Computed values

## RbLiThTe3 (space group No. 63)
r2SCAN+rVV10 results
ΔHf: -1.41 eV atom⁻¹

## C14H11Br2N3O2 (space group No. 2)
r2SCAN+rVV10 results
ΔHf: -0.02 eV atom⁻¹

## Zn2CoPoO6 (space group No. 15)
r2SCAN+U results
ΔHf: -1.29 eV atom⁻¹

## Fr2NaPmCl6 (space group No. 225)
r2SCAN+rVV10 results
ΔHf: -2.50 eV atom⁻¹